DFT results

hybrid DFT (HSE06) run on Ti2Au3 (P4/nmm) finished: theoretical band gap = 0.0 eV
hybrid DFT (HSE06) run on hexagonal SrO(101̄1) slab (#194), 9.0 Å film finished: theoretical band gap = 2.9 eV; vs measured: bulk SrO (NaCl type, Fm-3m): band gap = 6.0 eV (approximate)